* amorphous Si₀.₇La₀.₃O₁.₃₅N₀.₃₄ deposited on 4H-SiC: r2SCAN with hybrid band edges (remark: a learned potential made the glass) valence band discontinuity (barrier for holes) 0.886 eV
* Pca21 Bi2MoO6(110) on Cmce Bi2TeO6(110): r2SCAN+rVV10 work of separation 1.90 J/m2, shortest distance across the interface 1.99 angstrom, potential step due to the interface dipole -0.574 eV
* orthorhombic AlGaN₂(100) [wurtzite (11-20)] on top of cubic magnesium aluminate (111): r2SCAN+rVV10 with HSE06 band edges ΔEv (AlGaN₂ relative to MgAl₂O₄) 0.683 eV, ΔEc (AlGaN₂ relative to MgAl₂O₄) -2.20 eV
* orthorhombic lanthanum ferrite (100)/orthorhombic lanthanum chromite (100) junction: r2SCAN+rVV10 work of separation 3.22 J/m2, shortest distance across the interface 1.96 angstrom, potential step due to the interface dipole 0.273 eV